According to DFT-PBEsol, Sc5Te6Se2(001) in C2/m, monoclinic has a γ_surf of 0.03 J m⁻².